SevenNet-l3i5 (machine-learned potential) run on SnGe3O8 (Immm, no. 71) finished: mixing enthalpy with respect to P42/mnm SnO2 and P42/mnm GeO2 = 39.04 meV/atom